- tetragonal perovskite lead titanate: MPB, on r²SCAN with the gap of HSE06 shortest anomalous-dispersion wavelength λ_min of a waveguide 595 nm